Simulation summary

compound & space group & method & phonon-limited resistivity at 300 K along the best direction [μΩ cm] \\
\hline
TiWAl6 & P4/mmm & DFT (r2SCAN) & 37.65 \\